Computed values

According to DFT (LDA), MoSbF (#187) has a density of states within about 0.2 eV of the Fermi level of 0.887 states/eV per atom, a spin polarisation near the Fermi level of 36.07 % and a largest spin moment on one atom of 1.346 μB.

According to DFT (LDA), TiNi2Sb (#194) (with the lattice vectors of HfNi2Sb) has a density of states within about 0.2 eV of the Fermi level of 0.840 states/eV per atom.

According to WC, Li2CuBi (#225) has a computed band gap of 0.00 eV.

According to DFT-r2SCAN, ZrTiO4 (Pc) (remark: doubtful) has a mean electron effective mass of 1.94 m_e.